First-principles data

We ran r2SCAN on a Ga atom (bonded to 4 O; 3.85 Å from the defect) at interstitial H (charge +1; as a hydroxyl; nearest metals Ga at 2.4 Å, Ga at 2.4 Å, Ga at 2.8 Å, Ga at 3.0 Å and Ga at 3.3 Å) in a-Ga$_2$O$_3$ (remark: such values missed their lab check; a learned potential made the glass) and found that its ⁷¹Ga NMR quadrupolar coupling parameter C_Q is -8.9 MHz and its EFG asymmetry parameter η is 0.48.

When a Ga atom (bonded to 4 O; 2.68 Å from the defect) at an O vacancy holding two H (charge +2; as one H on metal and a hydroxyl; the missing O was bonded to 1 Ga and 3 Zn; nearest metals Zn at 1.9 Å, Zn at 2.0 Å, Zn at 2.3 Å, Ga at 3.1 Å and Zn at 3.4 Å) in amorphous InGaZnO_x (In/Ga/Zn molar ratio 2/1/3) is calculated with HSE06 on r2SCAN geometries (remark: such values missed their lab check; a learned potential made the glass), the ⁷¹Ga NMR quadrupolar coupling parameter C_Q is 12.0 MHz.

We ran r2SCAN on a Ga atom (bonded to 4 O; 3.54 Å from the defect) at interstitial H (charge +1; as a hydroxyl; nearest metals Ga at 2.6 Å, In at 2.7 Å, In at 2.7 Å, Ga at 3.0 Å and Zn at 3.4 Å) in a-InGaZnO$_4$ (remark: such values missed their lab check; a learned potential made the glass; includes a lasting rearrangement of the glass) and found that its ⁷¹Ga NMR quadrupolar coupling parameter C_Q is -9.0 MHz and its EFG asymmetry parameter η is 0.81.

When a Ga atom (bonded to 4 O at 1.82 to 1.88 Å) (the higher in coupling of 2 such) in amorphous In-Ga mixed oxide with a molar In-to-Ga ratio of 1:2 (no defects, quench #5) is calculated with LAK on r2SCAN geometries (remark: such values missed their lab check; a learned potential made the glass; the sign means little, as η is near 1), the ⁷¹Ga NMR quadrupolar coupling parameter C_Q is -7.9 MHz.

When a Ga atom (bonded to 4 O at 1.82 to 1.90 Å) (the 4th highest in coupling of 4 such) in amorphous Ga-Zn oxide (Ga:Zn = 2:1) (defect-free, quenched sample 7) is calculated with LAK on r2SCAN geometries (remark: such values missed their lab check; a learned potential made the glass; the sign means little, as η is near 1), the ⁷¹Ga NMR quadrupolar coupling parameter C_Q is -10.7 MHz.

When a Ga atom (bonded to 5 O; 3.07 Å from the defect) at an O vacancy holding one H (charge -1; as H on metal; the missing O was bonded to 1 In and 2 Ga; nearest metals Ga at 1.7 Å, In at 1.9 Å, Ga at 2.1 Å, Ga at 3.1 Å and Ga at 3.6 Å) in amorphous In-Ga oxide (In:Ga = 1:5) is calculated with HSE06 on r2SCAN geometries (remark: such values missed their lab check; a learned potential made the glass; metals trap two of the electrons, and in HSE06 such forms are almost never as stable as charge +1), the ⁷¹Ga NMR quadrupolar coupling parameter C_Q is -19.0 MHz.

When a Ga atom (bonded to 4 O; 3.67 Å from the defect) at interstitial H (charge +1; as a hydroxyl; nearest metals Zn at 2.2 Å, Ga at 2.3 Å, Zn at 2.4 Å, Zn at 2.6 Å and Ga at 2.6 Å) in amorphous Ga-Zn oxide (Ga:Zn = 1:1) is calculated with HSE06 on r2SCAN geometries (remark: such values missed their lab check; a learned potential made the glass; the sign means little, as η is near 1), the ⁷¹Ga NMR quadrupolar coupling parameter C_Q is -13.3 MHz.

When a Ga atom (bonded to 5 O; 3.42 Å from the defect) at interstitial H (charge -1; as a hydroxyl; nearest metals Ga at 2.3 Å, Zn at 2.4 Å, Ga at 2.6 Å, Ga at 3.1 Å and Zn at 3.2 Å) in amorphous Ga-Zn mixed oxide with a molar Ga-to-Zn ratio of 5:1 is calculated with r2SCAN (remark: such values missed their lab check; a learned potential made the glass; metals trap two of the electrons), the ⁷¹Ga NMR quadrupolar coupling parameter C_Q is -26.4 MHz and the EFG asymmetry parameter η is 0.44.